DFT results

According to PBEsol+DMFT, Mo2 N1 (space group P63/mmc, hexagonal) has a largest local d moment surviving at long times in the paramagnet of 0.075 Bohr magnetons, a highest instantaneous on-site magnetic moment of the d electrons of 1.730 Bohr magnetons and a QP mass enhancement of 1.135.